Computed values

Formula  Symmetry  System  Method  Remark  E_form [eV]
In2PAs  Pca2_1  neutral indium-site vacancy (VIn) (next to 3 As and 1 P), vs. pure elements, 32 atoms/cell  GGA-PBEsol  -  2.31
Cs2Cu3HfF12  R-3m  neutral F interstitial, 36-atom cell, from the pure elements  SevenNet-l3i5 (machine-learned potential)  not the ground state  -1.13
La3Pt4Ge4  Immm  neutral Pt interstitial, 33-atom cell, from the pure elements  r²SCAN  -  -0.12
Cd5S4Se  I-4  neutral cadmium-site vacancy (VCd) (next to 4 S), vs. pure elements, 30 atoms/cell  r²SCAN  -  4.57
Sr2CrTaO6  I4/m  neutral strontium-site vacancy (VSr), vs. pure elements, 30 atoms/cell  r2SCAN+rVV10  not the ground state; doubtful: it includes the strain energy of another functional's geometry  7.85
MgZrTa2O8  P2  neutral oxygen-site vacancy (VO) (site 1 of 4), vs. pure elements, 24 atoms/cell  r²SCAN  -  7.03
α-cristobalite GeO2  P41212  neutral Ge vacancy, 24-atom cell, O-rich  r²SCAN  -  6.44
Ca2InGa3Al4  P-4m2  neutral antisite aluminum on the gallium sublattice (AlGa) (4-fold site), vs. pure elements, 40 atoms/cell  GGA-PBEsol  -  0.21
Mg6CrNiO8  P4/mmm  neutral oxygen-site vacancy (VO) (next to 1 Cr, 4 Mg and 1 Ni), vs. pure elements, 32 atoms/cell  GGA-PBEsol  -  5.33
Ca6Mg5Al  C2/m  neutral calcium-site vacancy (VCa) (next to 2 Al, 6 Ca and 6 Mg), vs. pure elements, 24 atoms/cell  r²SCAN  -  1.17
Hf3ZrC4  Pm-3m  neutral carbon-site vacancy (VC) (next to 4 Hf and 2 Zr), vs. pure elements, 32 atoms/cell  r2SCAN+SOC  -  1.59
Mg2CrCo3S8  R-3m  neutral S-on-Mg antisite, 28-atom cell, from the pure elements  r2SCAN+rVV10  not the ground state  4.44
MgGa2SnN4  Pm  neutral magnesium-site vacancy (VMg), vs. pure elements, 32 atoms/cell  AM05  doubtful: it includes the strain energy of another functional's geometry  6.53
SrCr2As2  I4/mmm  neutral strontium-site vacancy (VSr), vs. pure elements, 25 atoms/cell  vdW-DF-C09  not the ground state; doubtful: it includes the strain energy of another functional's geometry  3.17
Ta2V3W  R-3m  neutral vanadium-site vacancy (v(V)), vs. pure elements, 24 atoms/cell  r²SCAN  -  3.68
Sc4Pt2AgZn  R-3m  neutral zinc-site vacancy (VZn), vs. pure elements, 32 atoms/cell  r2SCAN+SOC  -  0.74
Zr2Ta4C5Si  Pm  neutral tantalum-site vacancy (VTa) (6-fold site), vs. pure elements, 24 atoms/cell  r2SCAN+SOC  doubtful: it includes the strain energy of another functional's geometry  4.81
Ba2Mg3Al  R-3m  neutral antisite barium on the magnesium sublattice (BaMg), vs. pure elements, 24 atoms/cell  HSE  doubtful: it includes the strain energy of another functional's geometry  0.75
Zr4GeSi  P4/mcc  neutral hydrogen at an interstitial site (H(i)), vs. pure elements, 24 atoms/cell  r2SCAN+SOC  doubtful: it includes the strain energy of another functional's geometry  -1.01
Ge3Si13  Pmm2  neutral lithium at an interstitial site (Li(i)), 32-atom supercell, Ge-rich conditions  GGA-PBEsol  -  0.05
Ba2SrInO  P4/mmm  neutral barium-site vacancy (VBa), vs. pure elements, 40 atoms/cell  GGA-PBEsol  -  1.45
Ag2PbGeS4  Ama2  neutral Ge-on-Pb antisite, 32-atom cell, from the pure elements  PET-MAD-S 1.6 (machine-learned potential)  -  1.34
CsK2InCl6  R3  neutral antisite potassium on the cesium sublattice (KCs), vs. pure elements, 40 atoms/cell  HSE  -  0.13
TaMoS2Se2  P3m1  neutral Mo interstitial, 36-atom cell, from the pure elements  PET-MAD-S 1.6 (machine-learned potential)  doubtful: it includes the strain energy of another functional's geometry  2.63